Simulation summary

| Crystal | Space group | Method | Computed VBM–CBM gap [eV] |
|---|---|---|---|
| Na7O2I3 | Cmmm | HSE06 | 3.38 |